Computed values

Within HSE06 (partly with r²SCAN force constants) + T-matrix and Boltzmann transport, B on Si's site in 3C-SiC in F-43m (charge -1, no free-carrier scattering, 1e20 defects/cm³) (remark: the same calculation in r2SCAN missed its lab check on dopants that give free carriers; the defect's scattering is probably a little low) is found to have a mean phonon-defect scattering rate at 2 THz (force-constant perturbation only) of 0.0035 ns⁻¹, a mean phonon-defect scattering rate at 3 THz (force-constant perturbation only) of 0.024 ns⁻¹, a mean phonon-defect scattering rate at 4 THz (force-constant perturbation only) of 0.11 ns⁻¹, a mean phonon-defect scattering rate at 6 THz (force-constant perturbation only) of 0.99 ns⁻¹, a mean phonon-defect scattering rate at 8 THz (force-constant perturbation only) of 5.3 ns⁻¹ and a mean phonon-defect scattering rate at 12 THz (force-constant perturbation only) of 27 ns⁻¹.